First-principles data

Cs2PdTeSe (Pmc21) by vdW-DF3-opt1 -> atomic volume 33.9 Å³ per atom
Hf3Te2Se4 (Pm) by rev-vdW-DF2 -> atomic volume 27.0 Å³ per atom
SrSnF6 (P312) by DFT-r2SCAN -> atomic volume 17.0 Å³ per atom
CoPt8 (I4/mmm) by DFT-PBEsol -> atomic volume 14.6 Å³ per atom